As measured, Sb2Se3 (Pnma) has a formation enthalpy of -30.5 kcal/mol (298 K, high-temperature calorimetry). PBE predicts that Sb$_{2}$Se$_{3}$ (P6$_{1}$) (remark: doubtful: it includes the strain energy of another functional's geometry) has an energy of formation of -0.2 eV per atom.
PBEsol predicts that ordered PbS$_{0.5}$Se$_{0.5}$ (R$\bar{3}$m) has an energy of formation of -0.5 eV per atom.
PBEsol gives a two-dimensional (2D) nanosheet of W₂ReS₆ an energy of formation of -0.7 eV per atom.
PET-OMat-S (machine-learned potential) gives SrZrC$_{4}$ (C2/m) an energy of formation of 0.0 eV per atom.
As measured, In2Te5 (phase not stated) has a formation enthalpy of -175.3 kJ/mol (298.15 K). optB88-vdW gives In$_{2}$Te$_{5}$ (I4/m) (remark: doubtful: it includes the strain energy of another functional's geometry) an energy of formation of -0.2 eV per atom.
PBEsol gives AlTaO4 (I41md) an energy of formation of -3.0 eV per atom.
rev-vdW-DF2 predicts that ordered W$_{0.25}$Mo$_{0.75}$Se$_{0.25}$Te$_{1.75}$ (Pm) has an energy of formation of -0.2 eV per atom.
PBE gives Pb$_{3}$SeTe$_{2}$ (I4/mmm) (remark: doubtful: it includes the strain energy of another functional's geometry) an energy of formation of -0.4 eV per atom.
r2SCAN gives PtNi3Ge4 (R3) (remark: doubtful: it includes the strain energy of another functional's geometry) an energy of formation of -0.1 eV per atom.
PBE predicts that RbCaI$_{3}$ (Pnma) has an energy of formation of -1.8 eV per atom.
MACE-MPA-0 (machine-learned potential) gives Sr2NbZrS2O4 (I4/m) an energy of formation of -2.6 eV per atom.
PBE predicts that Ba3Ca3GaBiO2 (P-4m2) has an energy of formation of -1.4 eV per atom.
PET-OMat-S (machine-learned potential) gives ordered In$_{0.75}$Al$_{0.25}$ (P$\bar{6}$m2) an energy of formation of 0.1 eV per atom.
PET-OMat-S (machine-learned potential) gives Zn$_{6}$Se$_{5}$Te (P3m1) an energy of formation of -0.7 eV per atom.
PBE predicts that Sn4TaGe3 (P3m1) has an energy of formation of 0.4 eV per atom.
RPBE gives Ga$_{4}$Sn$_{3}$Pb (I$\bar{4}$2m) (remark: doubtful: it includes the strain energy of another functional's geometry) an energy of formation of 0.1 eV per atom.
When SiC (phase not stated) is measured, the formation enthalpy is -0.338 eV/atom (298 K, marked uncertain). PBE predicts that 2H-SiC (P63mc) has an energy of formation of -0.3 eV per atom.
LDA gives In$_{2}$GaP$_{3}$ (P3m1) (remark: doubtful: it includes the strain energy of another functional's geometry) an energy of formation of -0.2 eV per atom.
PBE predicts that HfZrNb2N4 (Pmmm) has an energy of formation of -1.4 eV per atom.
PBEsol gives ScBiAl2O6 (R3) (remark: doubtful: it includes the strain energy of another functional's geometry) an energy of formation of -2.7 eV per atom.
LDA gives AsSb3SeTe5 (Cm) an energy of formation of -0.1 eV per atom.
PBE predicts that ordered Hf$_{0.5}$Zr$_{0.5}$O$_{2}$ (P2/c) (remark: doubtful: it includes the strain energy of another functional's geometry) has an energy of formation of -3.5 eV per atom.
PET-OMat-S+D3(BJ) (machine-learned potential) gives InGa$_{2}$Al$_{3}$P$_{6}$ (Pm) an energy of formation of -0.4 eV per atom.
RPBE gives ordered Ba$_{0.5}$Sr$_{0.5}$P$_{2}$O$_{6}$ (P2/m) (remark: doubtful: it includes the strain energy of another functional's geometry) an energy of formation of -2.1 eV per atom.
r2SCAN gives Mn2AlB2 MAB phase (Cmmm) (remark: doubtful: it includes the strain energy of another functional's geometry) an energy of formation of -0.4 eV per atom.
PBEsol gives PdFeGaAl (P4mm) an energy of formation of -0.5 eV per atom.
TPSS gives InGa$_{3}$Al$_{2}$As$_{6}$ (P3m1) an energy of formation of -0.3 eV per atom.
PBE+D3 predicts that ordered Hg$_{0.5}$Zn$_{0.5}$Se (P3m1) (remark: doubtful: it includes the strain energy of another functional's geometry) has an energy of formation of -0.4 eV per atom.
r2SCAN predicts that Ta5WN6 (Pmm2) has an energy of formation of -1.2 eV per atom.
PET-OMat-S+D3(BJ) (machine-learned potential) predicts that ordered Mg$_{0.5}$Zn$_{1.5}$PbSe$_{3}$ (P31m) has an energy of formation of -0.6 eV per atom.
PBEsol gives Ba2SbNbO6 (P4/mmm) an energy of formation of -2.5 eV per atom.
PBE predicts that Ti$_{7}$C$_{2}$N$_{5}$ (C2/m) (C2/m configuration, 43% heteroatomic pairs) has an energy of formation of -1.6 eV per atom.